DFT results

Formula  Space group  Case  Functional  Remark  Result
CaHI (calcium hydride iodide)  -  atomically thin sheet  HSE06 hybrid DFT  -  calculated maximum gap around the Fermi energy 4.878 eV; calculated energy separation between the highest filled and lowest empty states 4.878 eV
Sc3GaO6  R-3  substitutional Ge on the Ga site (site 1 of 2), 1 of 4 replaced  DFT (PBEsol)  doubtful  net magnetic moment of the simulation cell (spin only) 0.173 μ_B; largest on-site spin moment 0.014 μ_B